First-principles data

[r2SCAN] CsKGe2Br6 (Pm), -2% uniaxial strain along [100]: a = 6.075 Å, length of lattice vector b = 7.551 Å, cell length c = 8.237 Å, crystallographic density D_x = 3.647 g/cm^3, mean nearest-neighbour distance = 2.696 Å, shortest Ge–neighbor distance in the first coordination shell = 2.477 Å
[PBEsol] VScSiGe (Pmc2_1): a = 3.694 Å, length of lattice vector b = 5.066 Å, cell length c = 6.667 Å, crystallographic density D_x = 5.232 g/cm^3, mean nearest-neighbour distance = 2.518 Å, shortest Sc–neighbor distance in the first coordination shell = 2.580 Å
[PBE] 27R-SiC (R3m), -1.5% uniaxial strain along [1-100]: a = 3.062 Å, cell length c = 68.43 Å, crystallographic density D_x = 3.206 g/cm^3, mean nearest-neighbour distance = 1.879 Å, shortest C–neighbor distance in the first coordination shell = 1.878 Å, longest C bond length in the first coordination shell = 1.903 Å; vs measured: unstrained SiC (27R, R3m): a = 3.08, c = 68 Å, density = 3.21 g/cm³
[PBE+D3(BJ)] TeSe11 (C2), +2.4% biaxial strain parallel to (001): a = 14.49 Å, length of lattice vector b = 8.335 Å, cell length c = 5.137 Å, crystallographic density D_x = 5.333 g/cm^3, mean nearest-neighbour distance = 2.452 Å, shortest Se–neighbor distance in the first coordination shell = 2.427 Å
[PBEsol] ordered Sc0.5Al0.25In0.25N (Cm): a = 10.39 Å, length of lattice vector b = 3.131 Å, cell length c = 5.396 Å, crystallographic density D_x = 5.518 g/cm^3, mean nearest-neighbour distance = 2.153 Å, lattice parameter β (conventional cell) = 99.47 degrees
[PBE] FeTi3Be2C (Fd-3m): a = 10.95 Å
[PBEsol] Al3Ta3N8 (Pm), +0.75% biaxial strain in the (001) plane: a = 7.953 Å, length of lattice vector b = 3.329 Å, cell length c = 7.942 Å, crystallographic density D_x = 6.525 g/cm^3, mean nearest-neighbour distance = 1.902 Å, shortest N–neighbor distance in the first coordination shell = 1.847 Å
[PBE+D3(BJ)] InGaSSe (P3m1), +3% biaxial strain in the (0001) plane: a = 3.927 Å, cell length c = 15.81 Å, crystallographic density D_x = 4.647 g/cm^3, mean nearest-neighbour distance = 2.530 Å, shortest Se–neighbor distance in the first coordination shell = 2.520 Å, longest Se bond length in the first coordination shell = 2.634 Å
[PBE] NiPdGeSi (Pm), +1.5% biaxial strain parallel to (001): a = 5.746 Å, length of lattice vector b = 3.401 Å, cell length c = 5.971 Å, crystallographic density D_x = 7.565 g/cm^3, mean nearest-neighbour distance = 2.394 Å, shortest Ge–neighbor distance in the first coordination shell = 2.444 Å
[r2SCAN] ordered Hf0.75Zr0.25O2 (Amm2), +1.6% biaxial strain parallel to (100): a = 3.529 Å, length of lattice vector b = 7.253 Å, cell length c = 10.54 Å, crystallographic density D_x = 9.291 g/cm^3, mean nearest-neighbour distance = 2.049 Å, shortest Hf–neighbor distance in the first coordination shell = 2.035 Å
[PBE] anti-CdI2-type Ta2C, under an applied pressure of 10 GPa: a = 3.086 Å, cell length c = 4.905 Å, crystallographic density D_x = 15.35 g/cm^3, mean nearest-neighbour distance = 2.176 Å, shortest Ta–neighbor distance in the first coordination shell = 2.176 Å, longest Ta bond length in the first coordination shell = 2.176 Å; vs measured: Ta2C (P-3m1) at ambient pressure: density = 15.2 g/cm³; Ta2C (α, hexagonal, P-3m1) at ambient pressure: a = 3.091 Å
[PBE] galena (PbS) (Fm-3m): a = 6.009 Å, crystallographic density D_x = 7.324 g/cm^3, mean nearest-neighbour distance = 3.005 Å; vs measured: a = 5.936 Å (galena), density = 7.5973 g/cm³ (cubic)
[PBEsol] Mo2Si5C7 (R3m): a = 3.092 Å, cell length c = 55.65 Å, crystallographic density D_x = 4.504 g/cm^3, mean nearest-neighbour distance = 1.909 Å, shortest Si–neighbor distance in the first coordination shell = 1.886 Å, longest Si bond length in the first coordination shell = 1.913 Å
[PBE] In3PAsSb (Cm), -2.4% biaxial strain parallel to (001): a = 14.30 Å, length of lattice vector b = 4.323 Å, cell length c = 12.74 Å, crystallographic density D_x = 5.314 g/cm^3, mean nearest-neighbour distance = 2.636 Å, shortest P–neighbor distance in the first coordination shell = 2.562 Å
[PBE] GaIn2AsSb2 (P3m1), under an applied pressure of 4.5 GPa: a = 4.363 Å, cell length c = 10.71 Å, crystallographic density D_x = 5.813 g/cm^3, mean nearest-neighbour distance = 2.620 Å, shortest Ga–neighbor distance in the first coordination shell = 2.612 Å, longest Ga bond length in the first coordination shell = 2.650 Å
[r2SCAN] B1 PbSe: a = 6.179 Å, crystallographic density D_x = 8.059 g/cm^3, mean nearest-neighbour distance = 3.089 Å, shortest Pb–neighbor distance in the first coordination shell = 3.089 Å, longest Pb bond length in the first coordination shell = 3.089 Å; vs measured: a = 6.147 Å (300 K), density = 8.1 g/cm³ (clausthalite, 288 K)